| Crystal | Symmetry | Method | Remark | Result |
|---|---|---|---|---|
| CuZnP2O7 | P2_1/c | r2SCAN meta-GGA | - | E_above_hull 0.0 meV/atom; E_coh per atom 4.91 eV per atom; calculated density 4.21 g/cc |
| Fr2Hg3Po2 | C2/m | r²SCAN+rVV10 | - | absorption cross section per unit volume of a small sphere in water from 400 to 700 nm 13 μm²/μm³; absorption cross section per unit volume of a small sphere in water from 700 to 1350 nm 3.3 μm²/μm³ |
| Zr3VPd12 | P4/mmm | r2SCAN meta-GGA | - | ΔEf -0.70 eV per atom |
| Tl2CuMnBr5 | Cmc2_1 | r²SCAN+U+rVV10 | - | electron effective mass along the a axis 0.37 m_0; me*[001] 0.46 m_0; electron effective mass me* along the b direction 15 m_0 |
| Ba3Ag3In8 | Immm | r2SCAN meta-GGA | metallic, and in good metals electrons carry most of the heat | B/G 1.78; longitudinal wave velocity 3.22 km s⁻¹; shear-wave speed cs 1.83 km s⁻¹; Debye sound velocity vD 2.03 km s⁻¹; Debye temperature TD 199 K; minimum lattice contribution to the thermal conductivity 0.42 W/m·K |
| Li3YBi2 | P-3m1 | r2SCAN meta-GGA | - | absorption cross section per unit volume of a small sphere in water from 400 to 700 nm 10 μm²/μm³; absorption cross section per unit volume of a small sphere in water from 700 to 1350 nm 1.6 μm²/μm³ |
| Ti2Ni3Zn2 | R-3m | r2SCAN meta-GGA | - | average QTAIM charge of Ti 1.40 e; average QTAIM charge of Ni -0.90 e; average QTAIM charge of Zn -0.06 e |
| C11H13F3O7 | P2_1 | HSE06 hybrid DFT | - | computed smallest direct gap 7.01 eV; computed band gap including spin-orbit coupling 6.92 eV |
| V2WFe | Pmma | r2SCAN meta-GGA | - | ε2 at 3 eV excluding the intraband (Drude) term 22; ε2 at 5 eV excluding the intraband (Drude) term 13 |
| CsCdBi | P4/nmm | r²SCAN+rVV10 | - | N(EF) with SOC 0.09 per eV per atom |
| double perovskite LiLa2SbO6 | - | r2SCAN meta-GGA | - | conduction-band density-of-states effective mass 1.2 m_0; 300 K effective density of conduction-band states NC 3.1e+19 per cm³; energy separation to the next conduction band 0.34 eV; effective hole mass 4.0 m_0; hole density-of-states effective mass 5.8 m_0; valence band effective density of states Nv at 300 K 3.5e+20 per cm³ |
| CuZn3 | Pmmn | r2SCAN meta-GGA | - | density of states at the Fermi energy 0.21 per eV per atom |
| Am3TaO6 | P21/c | r²SCAN shifted to the HSE06 gap | - | computed onset–gap separation (E_onset − E_gap) 0.05 eV; direct absorption edge (α = 10 μm⁻¹) 0.98 eV; direct absorption coefficient at 589 nm 7.5 per μm; theoretical maximum power conversion efficiency of a 0.5 μm thick solar cell from direct absorption 28.7 % |
| TiRh4Zn2Si | P4/mmm | r2SCAN meta-GGA | - | average imaginary part of the interband relative permittivity (800–2500 nm) 20 |
| Sc3MoMn8 | P1 | r2SCAN meta-GGA | - | cell volume per atom 16.0 Å3/atom |
| UOCl2 | Pbam | r²SCAN+U shifted to the HSE06 gap | - | computed onset–gap separation (E_onset − E_gap) 0.10 eV; direct absorption edge (α = 10 μm⁻¹) 4.76 eV; direct absorption coefficient at 589 nm 0.00 per μm; theoretical maximum power conversion efficiency of a 0.5 μm thick solar cell from direct absorption 6.6 % |
| Cs3PrAc2Te6 | C2/m | r²SCAN+rVV10 shifted to the HSE06 gap | - | n(589 nm, E ⊥ ab) 2.48; refractive index nb at 589 nm 2.65; na(589 nm) 2.65 |
| GeTeSe | Immm | HSE06 hybrid DFT | - | computed band gap including spin-orbit coupling 0.00 eV |
| Ba2Ru2As2N | C2/m | r2SCAN meta-GGA | - | elastic constant C11 174 GPa; elastic constant C12 47.8 GPa; elastic constant C13 42.2 GPa; elastic constant C22 124 GPa; elastic constant C23 54.0 GPa; elastic constant C33 95.3 GPa |
| Cu2AuZnAl | P2_1/m | r2SCAN meta-GGA | - | nearest-neighbour spacing d(Cu–Cu) 2.36 Å; minimum copper–aluminum bond distance d_min 2.49 Å; minimum gold–aluminum bond distance d_min 2.55 Å; minimum copper–zinc bond distance d_min 2.57 Å |
| CdVI4 | C2/m | r²SCAN+U+rVV10 | - | hole density-of-states effective mass 2.8 m_0; valence band effective density of states Nv at 300 K 1.2e+20 per cm³; energy separation to the next valence band of the same spin 0.02 eV |
| Ru2Si | Fd-3m | r2SCAN meta-GGA | - | ΔEf -0.36 eV per atom |
| C10H11N3O3 | Cc | r²SCAN+rVV10 | - | minimum hydrogen–oxygen bond distance d_min 0.99 Å; minimum hydrogen–nitrogen bond distance d_min 1.02 Å; minimum carbon–hydrogen bond distance d_min 1.08 Å; minimum carbon–oxygen bond distance d_min 1.24 Å; minimum carbon–nitrogen bond distance d_min 1.29 Å; nearest-neighbour spacing d(C–C) 1.38 Å |
| CoPt2Cu | P4/mmm | r2SCAN meta-GGA | - | logarithmic derivative of the magnetic moment with respect to volume 0.22; bulk modulus 220 GPa |
| MnNiAs2 | Pmn2_1 | r2SCAN meta-GGA | - | maximum ρλ over the transport axes 22.5 ×10⁻¹⁶ Ω m² |
| Y4B3C4 | P-1 | r2SCAN meta-GGA | - | optical dielectric constant (real part, 633 nm) 7.0; Im(ε) at 633 nm 8.9 |
| C15H17NO4 | P-1 | HSE06 hybrid DFT | - | computed band gap Eg 3.90 eV |
| Tl2YAcSe4 | P2/m | r²SCAN+rVV10 shifted to the HSE06 gap | - | computed onset–gap separation (E_onset − E_gap) 0.82 eV; direct absorption edge (α = 10 μm⁻¹) 3.45 eV; direct absorption coefficient at 589 nm 0.00 per μm; theoretical maximum power conversion efficiency of a 0.5 μm thick solar cell from direct absorption 7.3 % |
| La2AgAu3 | Fmmm | r2SCAN meta-GGA | - | ε2 at 3 eV excluding the intraband (Drude) term 4.4; ε2 at 5 eV excluding the intraband (Drude) term 6.5 |
| ScInS2 | R3m | r2SCAN meta-GGA | - | effective mass of electrons 0.41 m_0 |
| V4Co5As5 | I-4 | r2SCAN meta-GGA | - | effective mass of electrons 1.20 m_0 |
| Li3AgH4 | Pmn2_1 | r2SCAN meta-GGA | - | minimum silver–hydrogen bond distance d_min 1.83 Å; minimum lithium–hydrogen bond distance d_min 1.85 Å |